monolayer WSi2N4 on an Os(10-10) electrode
functional: r2SCAN+rVV10
unrelaxed work of separation W_sep: 0.528 J m⁻²
sheet-to-surface distance: 3.00 Å
work function Φ of the contact: 5.16 eV
vacuum level shift on adding the 2D layer: -1.17 eV

monolayer BiOCl on a Mo(111) electrode
functional: r2SCAN+rVV10
remark: the sheet didn't stay whole
unrelaxed work of separation W_sep: 0.803 J m⁻²
sheet-to-surface distance: 2.33 Å
work function Φ of the contact: 4.08 eV
vacuum level shift on adding the 2D layer: 0.0178 eV